Computed values

Task: estimate the LDA (VWN) result for AlGa2BN4 (P-42m, #111) (biaxially strained by +1.5% in the (001) plane).
Answer: calculated band gap E_g 2.9 eV

Q: What does GW (G₀W₀@r²SCAN) give for Ge3N4 (I-43d)?
A: The calculated band gap E_g is 3.6 eV.

Task: estimate the HSE result for CuRuHf2 (Fm-3m, #225) (uniaxial strain ε = -1.6% along [110]).
Answer: near-Fermi-level density of states (DOS, window half-width ≈ 0.2 eV) 0.490 states/eV per atom, mean Fermi speed 4.186 10⁵ m/s, E_strained − E_unstrained 2.414 meV/atom and tension-positive uniaxial stress -2.591 GPa

Task: estimate the r²SCAN result for LiSi2P3 (Imm2, #44) (shear strain of +0.75% between the [001] and [100] directions).
Answer: E_strained − E_unstrained 0.157 meV/atom and shear component of the stress tensor 0.352 GPa

Task: estimate the r²SCAN result for InAlAc2Te4 (Pm, #6).
Answer: relative permittivity ε_r (electronic contribution, averaged over directions) 12.09 and directionally averaged long-wavelength refractive index 3.477

Task: estimate the LDA result for PbZn3Se2Te2 (R3m).
Answer: direction-averaged hole mass m_h (harmonic mean) 0.365 m₀

Task: estimate the PET-OMat-S (machine-learned potential) result for ZnMgSSe (P63mc, #186).
Answer: atomic volume 23 Å³ per atom

Task: estimate the r²SCAN+D3(BJ) result for α-V2O5 (Pmmn) (+3% biaxial strain in the (100) plane, other dimensions held).
Answer: E_strained − E_unstrained 11.54 meV/atom and mean in-plane stress σ_∥ (positive = tensile) 4.548 GPa